When SrCaTi$_{2}$O$_{6}$ (Pmc2$_{1}$, orthorhombic) is calculated with a learned potential, harmonic, on a structure that the potential relaxed and DFT didn't, the lowest zone-center optical phonon frequency (MLIP, imaginary shown as negative) is 48 cm-1, the ω$_{max}$(Γ) (MLIP, no LO-TO splitting) is 850 cm-1, the lowest cell-doubling zone-boundary phonon frequency (MLIP, imaginary modes shown as negative) is 81 cm-1, the largest imaginary phonon frequency from a machine-learning potential (given as negative, 0 if none) is 0 cm-1, the MLIP maximum phonon frequency is 855 cm-1 and the average phonon frequency from a machine-learning interatomic potential is 346 cm-1.
We ran a learned potential, harmonic, on a structure that the potential relaxed and DFT didn't on RhSi3As3 (Cm) (element: Si) and found that its lowest zone-center optical phonon frequency (MLIP, imaginary shown as negative) is 147 cm-1, its ω$_{max}$(Γ) (MLIP, no LO-TO splitting) is 464 cm-1, its lowest cell-doubling zone-boundary phonon frequency (MLIP, imaginary modes shown as negative) is 93 cm-1, its largest imaginary phonon frequency from a machine-learning potential (given as negative, 0 if none) is 0 cm-1, its MLIP maximum phonon frequency is 475 cm-1 and its average phonon frequency from a machine-learning interatomic potential is 263 cm-1.
We ran a learned potential, harmonic, on a structure that the potential relaxed and DFT didn't on Hf$_{3}$Co$_{3}$Sb$_{4}$ (I$\bar{4}$3d, cubic) (element: Sb) and found that its lowest zone-center optical phonon frequency (MLIP, imaginary shown as negative) is -46 cm-1, its ω$_{max}$(Γ) (MLIP, no LO-TO splitting) is 289 cm-1, its lowest cell-doubling zone-boundary phonon frequency (MLIP, imaginary modes shown as negative) is -28 cm-1, its largest imaginary phonon frequency from a machine-learning potential (given as negative, 0 if none) is -46 cm-1 and its MLIP maximum phonon frequency is 289 cm-1.
When PbLa2Se4 (I-42d) is calculated with a learned potential, harmonic, on a structure that the potential relaxed and DFT didn't, the lowest zone-center optical phonon frequency (MLIP, imaginary shown as negative) is 32 cm-1, the ω$_{max}$(Γ) (MLIP, no LO-TO splitting) is 177 cm-1, the lowest cell-doubling zone-boundary phonon frequency (MLIP, imaginary modes shown as negative) is 35 cm-1, the largest imaginary phonon frequency from a machine-learning potential (given as negative, 0 if none) is 0 cm-1, the MLIP maximum phonon frequency is 200 cm-1 and the average phonon frequency from a machine-learning interatomic potential is 112 cm-1.
We ran a learned potential, harmonic, on a structure that the potential relaxed and DFT didn't on ScNb$_{2}$As (Cmcm, orthorhombic) and found that its lowest zone-center optical phonon frequency (MLIP, imaginary shown as negative) is 79 cm-1, its ω$_{max}$(Γ) (MLIP, no LO-TO splitting) is 267 cm-1, its lowest cell-doubling zone-boundary phonon frequency (MLIP, imaginary modes shown as negative) is 43 cm-1, its largest imaginary phonon frequency from a machine-learning potential (given as negative, 0 if none) is 0 cm-1, its MLIP maximum phonon frequency is 267 cm-1 and its average phonon frequency from a machine-learning interatomic potential is 187 cm-1.
When Bi$_{3}$GaSe$_{6}$ (P$\bar{3}$m1, trigonal) is calculated with a learned potential, harmonic, on a structure that the potential relaxed and DFT didn't, the lowest zone-center optical phonon frequency (MLIP, imaginary shown as negative) is -108 cm-1, the ω$_{max}$(Γ) (MLIP, no LO-TO splitting) is 192 cm-1, the lowest cell-doubling zone-boundary phonon frequency (MLIP, imaginary modes shown as negative) is -109 cm-1, the largest imaginary phonon frequency from a machine-learning potential (given as negative, 0 if none) is -109 cm-1 and the MLIP maximum phonon frequency is 210 cm-1.
We ran PET-MAD, harmonic (on a structure that the potential relaxed and DFT didn't) on Na$_{4}$Bi$_{2}$Te (I4/mmm, tetragonal) and found that its lowest zone-center optical phonon frequency (MLIP, imaginary shown as negative) is -59 cm-1, its ω$_{max}$(Γ) (MLIP, no LO-TO splitting) is 189 cm-1, its lowest cell-doubling zone-boundary phonon frequency (MLIP, imaginary modes shown as negative) is -59 cm-1, its largest imaginary phonon frequency from a machine-learning potential (given as negative, 0 if none) is -59 cm-1 and its MLIP maximum phonon frequency is 203 cm-1.
We ran a learned potential, harmonic, on a structure that the potential relaxed and DFT didn't on KIO3 (P-421c) and found that its lowest zone-center optical phonon frequency (MLIP, imaginary shown as negative) is -12 cm-1, its ω$_{max}$(Γ) (MLIP, no LO-TO splitting) is 827 cm-1, its lowest cell-doubling zone-boundary phonon frequency (MLIP, imaginary modes shown as negative) is 14 cm-1 and its MLIP maximum phonon frequency is 839 cm-1.
When GaBAs$_{2}$ (I$\bar{4}$2d, tetragonal) is calculated with PET-OMAD, harmonic (on a structure that the potential relaxed and DFT didn't), the lowest zone-center optical phonon frequency (MLIP, imaginary shown as negative) is 106 cm-1, the ω$_{max}$(Γ) (MLIP, no LO-TO splitting) is 617 cm-1, the lowest cell-doubling zone-boundary phonon frequency (MLIP, imaginary modes shown as negative) is 79 cm-1, the largest imaginary phonon frequency from a machine-learning potential (given as negative, 0 if none) is 0 cm-1, the MLIP maximum phonon frequency is 617 cm-1 and the average phonon frequency from a machine-learning interatomic potential is 287 cm-1.
When Na$_{4}$LiZr$_{2}$F$_{13}$ (C2/m, monoclinic) (element: Li) is calculated with a learned potential, harmonic, on a structure that the potential relaxed and DFT didn't, the lowest zone-center optical phonon frequency (MLIP, imaginary shown as negative) is -49 cm-1, the ω$_{max}$(Γ) (MLIP, no LO-TO splitting) is 596 cm-1, the lowest cell-doubling zone-boundary phonon frequency (MLIP, imaginary modes shown as negative) is -99 cm-1, the largest imaginary phonon frequency from a machine-learning potential (given as negative, 0 if none) is -99 cm-1 and the MLIP maximum phonon frequency is 628 cm-1.
We ran PET-OMAD, harmonic (on a structure that the potential relaxed and DFT didn't) on LiAuAs (F-43m) and found that its lowest zone-center optical phonon frequency (MLIP, imaginary shown as negative) is 140 cm-1, its ω$_{max}$(Γ) (MLIP, no LO-TO splitting) is 319 cm-1, its lowest cell-doubling zone-boundary phonon frequency (MLIP, imaginary modes shown as negative) is 33 cm-1, its largest imaginary phonon frequency from a machine-learning potential (given as negative, 0 if none) is 0 cm-1, its MLIP maximum phonon frequency is 327 cm-1 and its average phonon frequency from a machine-learning interatomic potential is 174 cm-1.
We ran PET-MAD, harmonic, on a structure that the potential relaxed and DFT didn't on KNa$_{5}$P$_{2}$O$_{8}$ (C2, monoclinic) and found that its lowest zone-center optical phonon frequency (MLIP, imaginary shown as negative) is 40 cm-1, its ω$_{max}$(Γ) (MLIP, no LO-TO splitting) is 1059 cm-1, its lowest cell-doubling zone-boundary phonon frequency (MLIP, imaginary modes shown as negative) is -33 cm-1, its largest imaginary phonon frequency from a machine-learning potential (given as negative, 0 if none) is -33 cm-1 and its MLIP maximum phonon frequency is 1085 cm-1.